Q: What does MS2 give for SnPb9Si6 (P3m1)?
A: The DOS within ~0.4 eV of E_F is 0.329 states/eV per atom.